compound & space group & case & theory & remark & result \\
\hline
bilayer of WSiGeN4 (N-Si-N-W-N-Ge-N from the bottom) in AbBcBbA BcCaCcB stacking & - & stacking sequence read from the bottom up, capital letters denote anions & r²SCAN+rVV10 & not checked against measurements & electrostatic potential step (vacuum above minus below) -900.9 mV; electron transfer from the lower layer to the upper -1.96 ×10¹² cm⁻² \\
gaseous SiCl3(OSiMe3) & - & name: trichloro(trimethylsiloxy)silane & binary-encounter-Bethe (BEB) theory on G0W0 levels//ωB97X-D3(BJ) & this method missed its lab check & peak total electron-impact ionization cross section 26.4 Å² \\
ferroelectric orthorhombic HfO₂ & - & defect pair of O-site N and interstitial H (N_O–Hᵢ), charge +1, spin 1/2, on the O site with 3 Hf at a mean 2.10 Å, about C1 symmetry, nucleus: Hf with 6 O at 2.03 to 2.25 Å and 1 N at 2.22 Å, 2.22 Å from the atom with the most spin & DD-PBE0 on HSE06 geometries & this charge is never the stable one; the electron may be partly the host's own & net spin on the atom (in its Voronoi cell) -0.005 electrons \\
cadmium telluride CdTe & - & Cd-site Mo (Mo_Cd), spin state with total moment 3 μB for defect charge +1 and 4 μB for defect charge 0 & DD-r²SCAN & - & mass-weighted displacement ΔQ between the charge states (+1/0) 6.09 amu^½ Å; largest displacement of an atom between the charge states (+1/0) 0.23 Å \\
amorphous GeSe2 & - & reaction Se-Se + H2S → Se-SH + H-Se of one molecule with one Se-Se bond, at one 2.36 Å bond picked as typical, with the attacked Se bonded to 1 Se and 1 Ge, and the leaving Se to 1 Ge and 1 Se at an angle of 98° to the bond & PBE0-D3(BJ) on r²SCAN+rVV10 geometries & barely checked against measurements; a learned potential made the glass; other bonds change too; probably about 0.2 eV too low, to judge by coupled cluster on molecules; the highest of 2 saddles & transition-state energy (relative to the free gas and the empty glass) 1.68 eV; activation barrier (from the molecule's lowest state beside the bond) 2.02 eV \\
the reaction Cu(hfac)2(g) + 7/3 Al(C2H5)3(g) → CuAl2(s) + 1/3 Al(C2H5)2(hfac)(g) + CF2CCHCCF(g) + 19/3 C2H4(g) + 10/3 CO(g) + 7 HF(g) & - & hfac: hexafluoroacetylacetonate & rev-vdW-DF2 & this method missed its lab check, putting depositions too far uphill & electronic reaction energy 8.98 eV; reaction free energy with each gas at 1 bar (200 °C) -2.54 eV; reaction free energy with each gas at 1 bar (300 °C) -4.74 eV; reaction free energy with each gas at 1 bar (400 °C) -6.92 eV \\
diamond-cubic Ge & Fd-3m & In on Ge's site next to a vacancy of Ge, net spin 1 μB at charge 0 and 0 μB at charge -1 & HISS & it has rearranged away from the named sites; the spin is unsure; this method missed its lab check & transition level above valence band (0/-1) 0.26 eV; transition level below conduction band (0/-1) 0.80 eV \\
wurtzite GaN & P63mc & Cd on Ga's site next to Zn on Ga's site, charge 0, spin 1, about C1 symmetry, nucleus: Ga with 4 N at 1.93 to 1.95 Å, 4.8 Å from the atom with the most spin & PBEsol on HSE06 geometries & - & quadrupole coupling eQVzz/h of ⁶⁹Ga 9.58 MHz; net spin on the atom (in its Voronoi cell) 0.001 electrons \\
zinc selenide ZnSe & - & Zn-site Pb (Pb_Zn) & hybrid DFT (HSE06) & - & emission width at 300 K (electron capture at charge +1) 0.32 eV \\
isolated Cr adatom on Pt(100) & - & - & transition-state theory on r²SCAN+rVV10 & this method missed its lab check on barriers & rate per path of hopping in the easiest direction (25 °C) 0.0063 s⁻¹; rate per path of hopping in the easiest direction (100 °C) 6.0 s⁻¹; rate per path of hopping in the easiest direction (250 °C) 15000 s⁻¹; rate per path of hopping in the easiest direction (400 °C) 1.1e+06 s⁻¹ \\
free-standing (101) slab of polar orthorhombic (Pca21) ZrO₂ with 6 cation layers & - & polarization along c, per 37 Å² cell: 3 H₂O on each side, 1 H⁺ removed from the positive side and added to the negative side & HSE06 on r²SCAN+rVV10 geometries & not checked against measurements & surface energy (mean of both faces, relative to the crystal and free H2O at 0 K) -0.04 J/m2 \\
amorphous silicon nitride with excess silicon and 13 at.% incorporated H (SiN:H, simulated as Si₅₂N₅₆H₁₆) & - & reaction Si-Si + H2 → Si-H + H-Si of one molecule with one Si-Si bond, breaking one 2.26 Å bond picked to give a low-energy transition state, where the target Si bonds to 3 N and 1 Si and the outgoing Si to 3 N and 1 Si, making angles of 96°, 109° and 122° with the bond being broken & r²SCAN on r²SCAN+rVV10 geometries & barely checked against measurements; the glass is a bond-switching model; probably about 0.2 eV too low, to judge by coupled cluster on molecules; a higher saddle may lie on the way & transition-state energy (relative to the free gas and the empty glass) 1.94 eV; activation barrier (from the molecule's lowest state beside the bond) 1.98 eV \\